DFT results

formula	system	functional	remark	result
amorphous indium gallium zinc oxide with an atomic ratio of In:Ga:Zn = 5:1:6	O atom (neighbours Ga at 1.89 Å (which has 4 O), In at 2.16 Å (4 O), In at 2.30 Å (5 O), In at 2.39 Å (5 O); 2.77 Å from the defect) at interstitial H (charge -1; as H on metal; nearest metals Zn at 1.6 Å, In at 2.0 Å, In at 3.3 Å, In at 3.3 Å and Zn at 3.4 Å)	r2SCAN meta-GGA	not checked against measurements; a learned potential made the glass; usually not the lowest form at this charge; without the cell's charged background, about 0.2 eV higher per unit of positive charge; with the core hole its sign may differ	initial-state O 1s binding-energy shift (relative to its element's mean in the defect-free film) 0.20 eV; initial-state O 1s binding-energy shift (relative to the same atom without the defect) 0.66 eV
amorphous indium gallium zinc oxide with an atomic ratio of In:Ga:Zn = 10:1:1	O atom (of a hydroxyl; neighbours Ga at 1.94 Å (which has 5 O), In at 2.31 Å (4 O), In at 2.52 Å (6 O); H at 0.992 Å; 0.99 Å from the defect) at interstitial H (charge -1; as a hydroxyl; nearest metals Ga at 2.5 Å, In at 2.7 Å, In at 2.9 Å, In at 2.9 Å and In at 2.9 Å)	r2SCAN meta-GGA	not checked against measurements; a learned potential made the glass; metals trap two of the electrons, and in HSE06 such forms are almost never as stable as charge +1; without the cell's charged background, about 0.2 eV higher per unit of positive charge; with the core hole its sign may differ	initial-state O 1s binding-energy shift (relative to its element's mean in the defect-free film) 0.10 eV; initial-state O 1s binding-energy shift (relative to the same atom without the defect) -0.04 eV
amorphous GaZnO_x (Ga/Zn = 1/5)	O atom (bonded to 1 Ga and 3 Zn; 3.49 Å from the defect) at interstitial H (charge -1; as H on metal; nearest metals Zn at 1.7 Å, Zn at 2.0 Å, Zn at 2.4 Å, Zn at 2.5 Å and Zn at 2.9 Å)	r2SCAN meta-GGA	not checked against measurements; a learned potential made the glass; usually not the lowest form at this charge; without the cell's charged background, about 0.2 eV higher per unit of positive charge; with the core hole its sign may differ	initial-state O 1s binding-energy shift (relative to its element's mean in the defect-free film) 0.49 eV; initial-state O 1s binding-energy shift (relative to the same atom without the defect) -0.06 eV
amorphous InGaO_x (In/Ga = 1/1)	O atom (neighbours Ga at 1.89 Å (which has 4 O), In at 2.09 Å (5 O), In at 2.22 Å (5 O), In at 2.30 Å (5 O); 2.52 Å from the defect) at an O vacancy holding one H (charge -1; as H on metal; the missing O was bonded to 1 In and 2 Ga; nearest metals Ga at 1.6 Å, Ga at 1.6 Å, In at 2.3 Å, In at 3.4 Å and Ga at 3.6 Å)	r2SCAN meta-GGA	not checked against measurements; a learned potential made the glass; metals trap two of the electrons, and in HSE06 such forms are almost never as stable as charge +1; without the cell's charged background, about 0.2 eV higher per unit of positive charge; with the core hole its sign may differ	initial-state O 1s binding-energy shift (relative to its element's mean in the defect-free film) 0.29 eV; initial-state O 1s binding-energy shift (relative to the same atom without the defect) -0.51 eV
amorphous indium gallium zinc oxide with an atomic ratio of In:Ga:Zn = 2:3:1	O atom (bonded to 2 In and 2 Ga; 3.05 Å from the defect) at an O vacancy with one H 2.9 Å away (charge -1; as H on metal; the missing O was bonded to 2 In and 2 Ga; the metals nearest to the vacant site are Zn at 0.9 Å, In at 2.2 Å, In at 2.4 Å, Ga at 2.6 Å and Zn at 3.4 Å)	r2SCAN meta-GGA	not checked against measurements; a learned potential made the glass; metals trap two of the electrons, and in HSE06 such forms are almost never as stable as charge +1; without the cell's charged background, about 0.2 eV higher per unit of positive charge; with the core hole its sign may differ	initial-state O 1s binding-energy shift (relative to its element's mean in the defect-free film) 0.02 eV; initial-state O 1s binding-energy shift (relative to the same atom without the defect) -0.09 eV
amorphous InGaO_x (In/Ga = 1/5)	O atom (bonded to 1 In and 2 Ga; 2.77 Å from the defect) at interstitial H (charge -1; as H on metal; nearest metals Ga at 1.5 Å, Ga at 2.2 Å, Ga at 2.6 Å, Ga at 3.2 Å and Ga at 3.3 Å)	r2SCAN meta-GGA	not checked against measurements; a learned potential made the glass; usually not the lowest form at this charge; without the cell's charged background, about 0.2 eV higher per unit of positive charge; with the core hole its sign may differ	initial-state O 1s binding-energy shift (relative to its element's mean in the defect-free film) -0.40 eV; initial-state O 1s binding-energy shift (relative to the same atom without the defect) 0.05 eV
amorphous In-Ga-Zn oxide (In:Ga:Zn = 2:1:3)	O atom (bonded to 2 In and 2 Zn; 2.54 Å from the defect) at two interstitial H from a split H2 (charge 0; as one H on metal and a hydroxyl; the metals nearest to either H are Zn at 1.7 Å, Zn at 1.8 Å, Zn at 2.2 Å, In at 2.6 Å and In at 2.8 Å)	r2SCAN meta-GGA	not checked against measurements; a learned potential made the glass; with the core hole its sign may differ	initial-state O 1s binding-energy shift (relative to its element's mean in the defect-free film) 0.28 eV; initial-state O 1s binding-energy shift (relative to the same atom without the defect) 0.02 eV
amorphous GaZnO_x (Ga/Zn = 1/2)	O atom (bonded to 4 Zn; 3.51 Å from the defect) at an O vacancy holding two H (charge +2; as one H on metal and a hydroxyl; the missing O was bonded to 2 Ga and 1 Zn; nearest metals Ga at 1.9 Å, Ga at 1.9 Å, Ga at 2.9 Å, Zn at 3.0 Å and Zn at 3.3 Å)	r2SCAN meta-GGA	not checked against measurements; a learned potential made the glass; without the cell's charged background, about 0.2 eV higher per unit of positive charge; with the core hole its sign may differ	initial-state O 1s binding-energy shift (relative to its element's mean in the defect-free film) 0.53 eV; initial-state O 1s binding-energy shift (relative to the same atom without the defect) 0.51 eV
low-density amorphous InGaZnO₄ (4.75 g/cm³)	O atom (bonded to 1 In, 1 Ga and 1 Zn; 2.97 Å from the defect) at an O vacancy (charge +2; the missing O was bonded to 1 In, 1 Ga and 2 Zn; nearest metals Zn at 1.9 Å, Ga at 2.2 Å, In at 2.6 Å, Zn at 2.7 Å and Zn at 3.0 Å)	r2SCAN meta-GGA	not checked against measurements; a learned potential made the glass; includes a lasting rearrangement of the glass; without the cell's charged background, about 0.2 eV higher per unit of positive charge; with the core hole its sign may differ	initial-state O 1s binding-energy shift (relative to its element's mean in the defect-free film) 0.19 eV; initial-state O 1s binding-energy shift (relative to the same atom without the defect) 0.33 eV
amorphous GaZnO_x (Ga/Zn = 2/1)	O atom (bonded to 1 Ga and 2 Zn; 2.77 Å from the defect) at an O vacancy (charge +2; the missing O was bonded to 3 Ga; nearest metals Ga at 2.3 Å, Ga at 2.4 Å, Ga at 2.7 Å, Zn at 2.9 Å and Ga at 3.1 Å)	r2SCAN meta-GGA	not checked against measurements; a learned potential made the glass; includes a lasting rearrangement of the glass; without the cell's charged background, about 0.2 eV higher per unit of positive charge; with the core hole its sign may differ	initial-state O 1s binding-energy shift (relative to its element's mean in the defect-free film) -0.74 eV; initial-state O 1s binding-energy shift (relative to the same atom without the defect) -0.15 eV
amorphous In-Ga-Zn oxide (In:Ga:Zn = 1:3:6)	O atom (bonded to 1 Ga and 2 Zn; 2.94 Å from the defect) at interstitial H (charge +1; as a hydroxyl; nearest metals Zn at 2.5 Å, Zn at 2.5 Å, Zn at 2.6 Å, Ga at 3.1 Å and In at 3.6 Å)	r2SCAN meta-GGA	not checked against measurements; a learned potential made the glass; includes a lasting rearrangement of the glass; without the cell's charged background, about 0.2 eV higher per unit of positive charge; with the core hole its sign may differ	initial-state O 1s binding-energy shift (relative to its element's mean in the defect-free film) 0.31 eV; initial-state O 1s binding-energy shift (relative to the same atom without the defect) 0.16 eV
amorphous In-Ga oxide (In:Ga = 3:1)	O atom (bonded to 2 In and 1 Ga; 2.66 Å from the defect) at interstitial H (charge +1; as a hydroxyl; nearest metals Ga at 2.2 Å, In at 2.6 Å, In at 2.6 Å, In at 2.7 Å and In at 2.7 Å)	r2SCAN meta-GGA	not checked against measurements; a learned potential made the glass; without the cell's charged background, about 0.2 eV higher per unit of positive charge; with the core hole its sign may differ	initial-state O 1s binding-energy shift (relative to its element's mean in the defect-free film) -0.38 eV; initial-state O 1s binding-energy shift (relative to the same atom without the defect) 0.14 eV
amorphous In-Ga-Zn oxide (In:Ga:Zn = 4:1:1)	O atom (neighbours Ga at 1.91 Å (which has 3 O), Zn at 2.06 Å (4 O), In at 2.11 Å (5 O), In at 2.34 Å (6 O); 3.21 Å from the defect) at interstitial H (charge -1; as H on metal; nearest metals Ga at 1.6 Å, Zn at 1.8 Å, In at 2.5 Å, Zn at 2.7 Å and Ga at 3.1 Å)	r2SCAN meta-GGA	not checked against measurements; a learned potential made the glass; usually not the lowest form at this charge; includes a lasting rearrangement of the glass; without the cell's charged background, about 0.2 eV higher per unit of positive charge; with the core hole its sign may differ	initial-state O 1s binding-energy shift (relative to its element's mean in the defect-free film) 0.31 eV; initial-state O 1s binding-energy shift (relative to the same atom without the defect) 0.33 eV
amorphous InZnO_x (In/Zn = 1/5)	O atom (bonded to 1 In and 3 Zn; 2.94 Å from the defect) at an O vacancy with one H 2.3 Å away (charge -1; as H on metal; the missing O was bonded to 1 In and 4 Zn; the metals nearest to the vacant site are Zn at 1.5 Å, Zn at 1.7 Å, Zn at 2.0 Å, Zn at 2.4 Å and In at 2.4 Å)	r2SCAN meta-GGA	not checked against measurements; a learned potential made the glass; it may ionize in a larger cell; metals trap two of the electrons, and in HSE06 such forms are almost never as stable as charge +1; without the cell's charged background, about 0.2 eV higher per unit of positive charge; with the core hole its sign may differ	initial-state O 1s binding-energy shift (relative to its element's mean in the defect-free film) 0.03 eV; initial-state O 1s binding-energy shift (relative to the same atom without the defect) -0.27 eV
amorphous In-Ga oxide (In:Ga = 2:1)	O atom (bonded to 2 In and 1 Ga; 3.61 Å from the defect) at an O vacancy (charge 0; the missing O was bonded to 2 In and 2 Ga; nearest metals In at 1.8 Å, Ga at 1.8 Å, In at 2.1 Å, Ga at 2.3 Å and Ga at 3.7 Å)	r2SCAN meta-GGA	not checked against measurements; a learned potential made the glass; with the core hole its sign may differ	initial-state O 1s binding-energy shift (relative to its element's mean in the defect-free film) -0.57 eV; initial-state O 1s binding-energy shift (relative to the same atom without the defect) -0.32 eV
amorphous InZnO_x (In/Zn = 2/1)	O atom (bonded to 3 In and 1 Zn; 2.84 Å from the defect) at an O vacancy holding one H (charge +1; as H on metal; the missing O was bonded to 2 In and 1 Zn; nearest metals Zn at 1.8 Å, In at 2.1 Å, In at 2.6 Å, In at 3.7 Å and Zn at 3.8 Å)	r2SCAN meta-GGA	not checked against measurements; a learned potential made the glass; includes a lasting rearrangement of the glass; without the cell's charged background, about 0.2 eV higher per unit of positive charge; with the core hole its sign may differ	initial-state O 1s binding-energy shift (relative to its element's mean in the defect-free film) 0.08 eV; initial-state O 1s binding-energy shift (relative to the same atom without the defect) -0.07 eV
amorphous InGaO_x (In/Ga = 1/2)	O atom (bonded to 1 In and 2 Ga; to 2 In and 2 Ga without the defect; 2.13 Å from the defect) at an O vacancy (charge 0; the missing O was bonded to 1 In and 2 Ga; nearest metals In at 1.6 Å, Ga at 1.7 Å, Ga at 2.4 Å, Ga at 3.2 Å and Ga at 3.7 Å)	r2SCAN meta-GGA	not checked against measurements; a learned potential made the glass; with the core hole its sign may differ	initial-state O 1s binding-energy shift (relative to its element's mean in the defect-free film) -0.17 eV; initial-state O 1s binding-energy shift (relative to the same atom without the defect) -0.08 eV
amorphous indium gallium zinc oxide with an atomic ratio of In:Ga:Zn = 5:1:3	O atom (bonded to 3 In and 1 Zn; 3.27 Å from the defect) at an O vacancy holding one H (charge -1; as H on metal; the missing O was bonded to 4 In; nearest metals In at 1.7 Å, In at 1.8 Å, In at 2.2 Å, In at 2.4 Å and Zn at 3.2 Å)	r2SCAN meta-GGA	not checked against measurements; a learned potential made the glass; it may ionize in a larger cell; metals trap two of the electrons, and in HSE06 such forms are almost never as stable as charge +1; without the cell's charged background, about 0.2 eV higher per unit of positive charge; with the core hole its sign may differ	initial-state O 1s binding-energy shift (relative to its element's mean in the defect-free film) -0.22 eV; initial-state O 1s binding-energy shift (relative to the same atom without the defect) -0.10 eV
amorphous InZnO_x (In/Zn = 1/1)	O atom (bonded to 4 In; 3.80 Å from the defect) at interstitial H (charge +1; as a hydroxyl; nearest metals Zn at 2.5 Å, Zn at 2.5 Å, In at 2.7 Å, In at 3.0 Å and In at 3.0 Å)	r2SCAN meta-GGA	not checked against measurements; a learned potential made the glass; without the cell's charged background, about 0.2 eV higher per unit of positive charge; with the core hole its sign may differ	initial-state O 1s binding-energy shift (relative to its element's mean in the defect-free film) 0.48 eV; initial-state O 1s binding-energy shift (relative to the same atom without the defect) -0.03 eV
amorphous In-Ga-Zn oxide (In:Ga:Zn = 2:1:1)	O atom (bonded to 1 In, 2 Ga and 1 Zn; 3.44 Å from the defect) at an O vacancy with one H 3.1 Å away (charge -1; as H on metal; the missing O was bonded to 1 Ga and 2 Zn; the metals nearest to the vacant site are Zn at 1.6 Å, Ga at 1.6 Å, Zn at 2.2 Å, Zn at 2.6 Å and In at 3.3 Å)	r2SCAN meta-GGA	not checked against measurements; a learned potential made the glass; the structure isn't a minimum in HSE06; it may ionize in a larger cell; metals trap two of the electrons, and in HSE06 such forms are almost never as stable as charge +1; without the cell's charged background, about 0.2 eV higher per unit of positive charge; with the core hole its sign may differ	initial-state O 1s binding-energy shift (relative to its element's mean in the defect-free film) 0.06 eV; initial-state O 1s binding-energy shift (relative to the same atom without the defect) -0.12 eV
amorphous indium gallium zinc oxide with an atomic ratio of In:Ga:Zn = 3:2:1	O atom (neighbours Ga at 1.82 Å (which has 4 O), In at 2.09 Å (6 O), In at 2.14 Å (6 O)), defect-free, melt-quenched sample 4	r2SCAN meta-GGA	not checked against measurements; a learned potential made the glass	initial-state O 1s binding-energy shift (relative to its element's mean in the defect-free film) -0.63 eV
amorphous indium gallium zinc oxide with an atomic ratio of In:Ga:Zn = 2:1:2	O atom (bonded to 1 In and 3 Zn; 3.07 Å from the defect) at interstitial H (charge -1; as a hydroxyl; nearest metals Zn at 2.6 Å, In at 2.6 Å, In at 2.9 Å, In at 2.9 Å and In at 3.0 Å)	r2SCAN meta-GGA	not checked against measurements; a learned potential made the glass; it may ionize in a larger cell; metals trap two of the electrons, and in HSE06 such forms are almost never as stable as charge +1; without the cell's charged background, about 0.2 eV higher per unit of positive charge; with the core hole its sign may differ	initial-state O 1s binding-energy shift (relative to its element's mean in the defect-free film) -0.30 eV; initial-state O 1s binding-energy shift (relative to the same atom without the defect) -0.21 eV
amorphous indium gallium zinc oxide with an atomic ratio of In:Ga:Zn = 1:1:2	O atom (bonded to 2 Ga and 1 Zn; 3.18 Å from the defect) at an O vacancy holding one H (charge +1; as H on metal; the missing O was bonded to 2 Ga and 1 Zn; nearest metals Ga at 1.7 Å, Zn at 2.1 Å, Ga at 2.4 Å, Zn at 3.5 Å and Zn at 3.6 Å)	r2SCAN meta-GGA	not checked against measurements; a learned potential made the glass; without the cell's charged background, about 0.2 eV higher per unit of positive charge; with the core hole its sign may differ	initial-state O 1s binding-energy shift (relative to its element's mean in the defect-free film) 0.35 eV; initial-state O 1s binding-energy shift (relative to the same atom without the defect) 0.03 eV
amorphous GaZnO_x (Ga/Zn = 1/1)	O atom (bonded to 2 Ga and 2 Zn; 2.85 Å from the defect) at interstitial H (charge -1; as a hydroxyl; nearest metals Zn at 2.3 Å, Zn at 2.5 Å, Zn at 2.6 Å, Zn at 2.6 Å and Ga at 2.8 Å)	r2SCAN meta-GGA	not checked against measurements; a learned potential made the glass; metals trap two of the electrons; without the cell's charged background, about 0.2 eV higher per unit of positive charge; with the core hole its sign may differ	initial-state O 1s binding-energy shift (relative to its element's mean in the defect-free film) 0.46 eV; initial-state O 1s binding-energy shift (relative to the same atom without the defect) 0.01 eV
amorphous indium gallium zinc oxide with an atomic ratio of In:Ga:Zn = 3:1:1	O atom (bonded to 3 In and 1 Zn; 2.58 Å from the defect) at an O vacancy (charge +2; the missing O was bonded to 2 In, 1 Ga and 1 Zn; nearest metals Zn at 2.3 Å, In at 2.5 Å, In at 2.7 Å, Ga at 2.9 Å and In at 3.1 Å)	r2SCAN meta-GGA	not checked against measurements; a learned potential made the glass; without the cell's charged background, about 0.2 eV higher per unit of positive charge; with the core hole its sign may differ	initial-state O 1s binding-energy shift (relative to its element's mean in the defect-free film) 0.33 eV; initial-state O 1s binding-energy shift (relative to the same atom without the defect) 0.27 eV
amorphous indium gallium zinc oxide with an atomic ratio of In:Ga:Zn = 1:4:1	O atom (bonded to 1 In and 2 Ga; 3.78 Å from the defect) at an O vacancy (charge 0; the missing O was bonded to 3 Ga; nearest metals Ga at 1.5 Å, Ga at 1.6 Å, Ga at 2.6 Å, Ga at 3.5 Å and Zn at 3.5 Å)	r2SCAN meta-GGA	not checked against measurements; a learned potential made the glass; with the core hole its sign may differ	initial-state O 1s binding-energy shift (relative to its element's mean in the defect-free film) 0.32 eV; initial-state O 1s binding-energy shift (relative to the same atom without the defect) 0.32 eV
non-crystalline In₂O₃	O atom (bonded to 4 In; 2.55 Å from the defect) at interstitial H (charge -1; as H on metal; nearest metals In at 1.7 Å, In at 2.2 Å, In at 2.6 Å, In at 2.8 Å and In at 2.9 Å)	r2SCAN meta-GGA	not checked against measurements; a learned potential made the glass; usually not the lowest form at this charge; without the cell's charged background, about 0.2 eV higher per unit of positive charge; with the core hole its sign may differ	initial-state O 1s binding-energy shift (relative to its element's mean in the defect-free film) -0.31 eV; initial-state O 1s binding-energy shift (relative to the same atom without the defect) -0.20 eV
amorphous InZnO_x (In/Zn = 5/1)	O atom (bonded to 4 In; 2.73 Å from the defect) at an O vacancy holding one H (charge +1; as H on metal; the missing O was bonded to 3 In and 1 Zn; nearest metals In at 2.1 Å, In at 2.2 Å, In at 2.6 Å, Zn at 3.3 Å and In at 3.4 Å)	r2SCAN meta-GGA	not checked against measurements; a learned potential made the glass; without the cell's charged background, about 0.2 eV higher per unit of positive charge; with the core hole its sign may differ	initial-state O 1s binding-energy shift (relative to its element's mean in the defect-free film) -0.23 eV; initial-state O 1s binding-energy shift (relative to the same atom without the defect) -0.04 eV
amorphous Ga-Zn oxide (Ga:Zn = 5:1)	O atom (bonded to 2 Ga and 1 Zn; 3.89 Å from the defect) at interstitial H (charge -1; as a hydroxyl; nearest metals Zn at 2.5 Å, Ga at 2.5 Å, Ga at 2.6 Å, Ga at 2.6 Å and Ga at 2.8 Å)	r2SCAN meta-GGA	not checked against measurements; a learned potential made the glass; metals trap two of the electrons; without the cell's charged background, about 0.2 eV higher per unit of positive charge; with the core hole its sign may differ	initial-state O 1s binding-energy shift (relative to its element's mean in the defect-free film) -0.06 eV; initial-state O 1s binding-energy shift (relative to the same atom without the defect) -0.09 eV